Simulation summary

At the r2SCAN level, decohesion at a (111) layer of hafnium atoms substituting for copper in Cu (Fm-3m, cubic) (1 Hf per 4 primitive in-plane unit cells (planar density 4.52 × 10¹⁴ cm⁻²), electrically neutral cell, fracture plane between layers initially 2.06 Å apart) (remark: not checked against measurements) shows a rigid ΔW_sep per Hf atom (doped minus pure crystal) of -0.27 eV, a theoretical cohesive strength for rigid-block separation of 20.8 GPa and a relative shift of the maximum traction from the pure-crystal value of -6.7 %. According to PBEsol on rescaled r2SCAN geometries, decohesion at a (111) layer of hafnium atoms substituting for aluminum in Al (Fm-3m, cubic) (1 Hf per 4 primitive in-plane unit cells (planar density 3.63 × 10¹⁴ cm⁻²), electrically neutral cell, fracture plane between layers initially 2.30 Å apart) (remark: not checked against measurements) has a rigid ΔW_sep per Hf atom (doped minus pure crystal) of 0.54 eV, a maximum traction under rigid separation (estimated at the r2SCAN peak-traction opening) of 14.3 GPa and a relative change in maximum cleavage stress with respect to the pristine crystal, estimated at the separation where the r²SCAN traction peaks of 17.8 %.